* MgCoGa4 (Pmma), (011) surface, no spin: r2SCAN+rVV10 E<sub>surf</sub> 1.13 J/m^2
* TiBa<sub>2</sub>O<sub>4</sub>(001) surface (I4/mmm): r²SCAN E<sub>surf</sub> 0.42 J/m^2
* V<sub>6</sub>Sr<sub>4</sub>Ba<sub>6</sub>O<sub>25</sub>(100) surface (P1): r²SCAN E<sub>surf</sub> 0.64 J/m^2
* Zr<sub>5</sub>CN<sub>4</sub>(101) surface (C2/m): r²SCAN E<sub>surf</sub> 1.65 J/m^2
* W<sub>3</sub>TiKSi<sub>8</sub>N<sub>16</sub>(100) surface (Amm2): r²SCAN E<sub>surf</sub> 0.28 J/m^2
* Nb2S (P4/nmm), (001) surface: r2SCAN+D4 E<sub>surf</sub> 0.27 J/m^2
* Pd<sub>6</sub>LiCs<sub>11</sub>I<sub>12</sub>Cl<sub>24</sub>(03-1) surface (P1): r²SCAN E<sub>surf</sub> 0.14 J/m^2
* AgMgEr(11-20) surface (P-62m): r²SCAN E<sub>surf</sub> 1.09 J/m^2
* Co5Ni2Pt5 (P4/mmm), (113) surface: r²SCAN E<sub>surf</sub> 1.82 J/m^2
* Co<sub>2</sub>FeMn(001) surface (P4/nmm): r²SCAN E<sub>surf</sub> 1.59 J/m^2
* Ba16GdSc14AlO40 (Pm), (001) surface: r²SCAN E<sub>surf</sub> 0.96 J/m^2
* Zn<sub>3</sub>Pd<sub>4</sub>Ti(100) surface (P2<sub>1</sub>/m): r²SCAN E<sub>surf</sub> 1.45 J/m^2
* NiAc<sub>4</sub>BaS<sub>4</sub>(010) surface (Cmcm), no spin: r²SCAN E<sub>surf</sub> 0.35 J/m^2
* Al2Cr4O9 (P321), (0001) surface: r²SCAN E<sub>surf</sub> 1.60 J/m^2
* α-Bi<sub>4</sub>Rh(100) surface: r2SCAN+rVV10 E<sub>surf</sub> 0.71 J/m^2
* ScPa<sub>2</sub>KP<sub>4</sub>(0001) surface (R-3m), another cut: r²SCAN E<sub>surf</sub> 0.79 J/m^2
* NdTe<sub>3</sub>(100) surface (P2<sub>1</sub>/m): r2SCAN+D4 E<sub>surf</sub> 0.30 J/m^2
* FeSc(110) surface (Pm-3m): r²SCAN E<sub>surf</sub> 0.71 J/m^2
* antiperovskite InLa<sub>3</sub>O(110) surface: r2SCAN+rVV10 E<sub>surf</sub> 1.29 J/m^2
* PbTlPt(310) surface (P4/mbm): r2SCAN+rVV10 E<sub>surf</sub> 0.72 J/m^2
* B<sub>2</sub>AsP(110) surface (Cmmm): r²SCAN E<sub>surf</sub> 1.02 J/m^2
* Be<sub>3</sub>Zn<sub>2</sub>CdHg<sub>2</sub>Te<sub>8</sub>(110) surface (P-4): r2SCAN+rVV10 E<sub>surf</sub> 0.41 J/m^2
* Hf<sub>2</sub>PbO<sub>6</sub>(111) surface (P4<sub>2</sub>/mnm): r2SCAN+rVV10 (remark: may be polar) E<sub>surf</sub> 1.61 J/m^2
* Be<sub>2</sub>Ni<sub>5</sub>Ta(001) surface (P4/nmm), no spin: r²SCAN E<sub>surf</sub> 2.68 J/m^2
* AlBe<sub>2</sub>Co<sub>3</sub>(11-21) surface (P-3m1), no spin: r²SCAN E<sub>surf</sub> 3.03 J/m^2
* Au2InBi2 (P63/mmc), (11-21) surface: r2SCAN+rVV10 E<sub>surf</sub> 0.64 J/m^2
* In7HfGe7BO28 (P1), (110) surface: r²SCAN E<sub>surf</sub> 1.11 J/m^2
* ordered In<sub>0.5</sub>Al<sub>0.5</sub>F<sub>2</sub>(111) surface (Cc): r²SCAN E<sub>surf</sub> 0.40 J/m^2
* La<sub>2</sub>BaO<sub>4</sub>(01-15) surface (R-3m): r2SCAN+rVV10 E<sub>surf</sub> 0.78 J/m^2
* AlPd<sub>4</sub>Ca(10-10) surface (P6/mmm): r²SCAN E<sub>surf</sub> 1.32 J/m^2
* InTiB(0001) surface (P-6m2): r²SCAN E<sub>surf</sub> 0.25 J/m^2
* RhLuO<sub>3</sub>(110) surface (Pnma): r²SCAN E<sub>surf</sub> 2.07 J/m^2